DFT results

clean Co(0001) surface, surface Co atom (bonded to H and 9 Co, and to P of the adsorbate; 0.1 Å above the adsorbate-free surface's top heavy atom) beside intact adsorbed PH3, coverage 1.19 × 10¹⁴ cm⁻² by PBEsol ΔSCF on r2SCAN+rVV10 geometries (remark: its lab check passed, but had no case like this; its calibration, in a metal, may not carry over; at best metastable, as a reacted form is lower; about the mean of a spin-split line) -> core-level Co 2p3/2 binding energy (from the Fermi level, calibrated to one measured line) 778.35 eV